Computed values

one additional O atom incorporated in an amorphous Ti35Si22N43 matrix, mean over cells, most stable site half filled in equilibrium with ideal triplet O2 gas by RPBE on rescaled r²SCAN geometries (remark: not checked against measurements; a site's energy may be too low, if the glass itself settled; a most stable site has a host atom moved to another place, and a lower one may have been missed; a learned potential made the glass) => base-10 logarithm of the gas pressure in bar at 25 °C -108.4, base-10 logarithm of the gas pressure in bar at 100 °C -84.7, base-10 logarithm of the gas pressure in bar at 400 °C -42.7